With LAK on r2SCAN geometries, we obtain for an O atom (bonded to 1 In, 2 Ga and 1 Zn at 1.83 to 2.29 Å) in amorphous InGaZnO4 of low density (5.24 g/cm³) (defect-free, quenched sample 3) (remark: such values missed their lab check; a learned potential made the glass) an oxygen-17 quadrupolar coupling C_Q of -3.30 MHz.